Simulation summary

formula & symmetry & method & E$_{form}$ [eV per atom] \\
\hline
Bi$_2$TaNb$_3$Ge$_4$Sb$_2$ & I4mm, #107 & PET-OMat-S (machine-learned potential) & -0.17 \\